A15 Zr₃Au, Pd_Au defect, 1 of 8 replaced
functional: r²SCAN
unit cell dimension a: 5.505 Å
average bond length at the dopant site (12 nearest neighbors): 3.065 Å
change in cell volume per atom: -0.171 %

rhombohedral Si₄C (R3̄m)
functional: r²SCAN
unit cell dimension a: 3.528 Å
lattice parameter c: 44.44 Å
calculated density: 2.587 g cm⁻³
mean nearest-neighbor separation: 2.084 Å
separation of the closest pair of atoms: 1.910 Å

tetragonal La₂CoZnBi (P4/mmm), Mg_Zn defect, 1 of 6 replaced
functional: GGA-PBEsol
unit cell dimension a: 5.167 Å
lattice parameter c: 4.705 Å
average bond length at the dopant site (2 nearest neighbors): 2.473 Å
change in cell volume per atom: 0.585 %

cubic Ba₂RuFeO₆ (Fm3̄m), N_O defect, 1 of 24 replaced
functional: GGA-PBEsol
remark: not the ground state; doubtful
unit cell dimension a: 7.938 Å
average bond length at the dopant site (2 nearest neighbors): 1.806 Å
change in cell volume per atom: 0.036 %

rhombohedral Ca₂RhAl₃ (R3̄m), Ta_Ca defect, 1 of 8 replaced
functional: r²SCAN
unit cell dimension a: 5.477 Å
lattice parameter c: 13.12 Å
average bond length at the dopant site (16 nearest neighbors): 3.140 Å
change in cell volume per atom: -3.306 %

orthorhombic RbKS (Pnma)
functional: HSE
unit cell dimension a: 8.300 Å
b-axis length: 4.999 Å
lattice parameter c: 9.505 Å
calculated density: 2.638 g cm⁻³
mean nearest-neighbor separation: 3.222 Å
separation of the closest pair of atoms: 3.146 Å

monoclinic Ga₄AlP₄Sb (Cm)
functional: r²SCAN
unit cell dimension a: 13.10 Å
b-axis length: 3.952 Å
lattice parameter c: 9.691 Å

rhombohedral Ti₂PdCu₂Zn₂ (R3̄m)
functional: GGA-PBEsol
unit cell dimension a: 4.242 Å
lattice parameter c: 18.34 Å
calculated density: 8.018 g cm⁻³
mean nearest-neighbor separation: 2.502 Å
separation of the closest pair of atoms: 2.470 Å